Simulation summary

Crystal & Theory & Remark & E$_{ads}$ (negative if bound) [eV] & Formation energy E$_{f}$ with respect to gaseous CH$_{4}$, NH$_{3}$ and H$_{2}$ [eV] \\
\hline
CH$_{2}$CHNCCH$_{2}$* on Co/Si-terminated CoSi$_{2}$(110) & RPBE//rev-vdW-DF2 & the same calculation in rev-vdW-DF2 missed its lab check; the surface itself rearranges & -1.57 & 5.84 \\
CH$_{3}$NHCH$_{2}$CH$_{2}$N(CH$_{3}$)CH$_{3}$ adsorbed on the Al-terminated Ni$_{2}$Al$_{3}$(10$\bar{1}$1) surface & rev-vdW-DF2 & this method missed its lab check & -1.89 & 3.10 \\